1. amorphous InGaZnO4 (cooled at 270 K/ps), Zn atom (bonded to 4 O; 2.92 Å from the defect) at an O vacancy (charge +2; the missing O was bonded to 1 In and 3 Zn; nearest metals Zn at 1.9 Å, Zn at 2.1 Å, In at 2.6 Å, Zn at 2.9 Å and Ga at 3.3 Å): HSE06 on r²SCAN geometries (remark: such values missed their lab check; a learned potential made the glass; includes a lasting rearrangement of the glass) zinc-67 quadrupolar coupling C_Q 21.7 MHz